compound, system, theory, remark, Hf 4f7/2 CLS relative to the substrate component [eV]
F-terminated amorphous HfO2 (6.7 F nm⁻²), "surface Hf atom (bonded to 5 F and O, and to N of the adsorbate; 1.7 Å below the adsorbate-free surface's top heavy atom) beside intact adsorbed N2H4, adsorption density 0.84 nm⁻²", HSE06 ΔSCF on r²SCAN+rVV10 geometries, "its lab check passed, but had no case like this; one small patch, and a learned potential made the glass; the surface is metastable, as it has a lower form; a bond of the surface opens; less sure for a transition metal in a compound", 1.40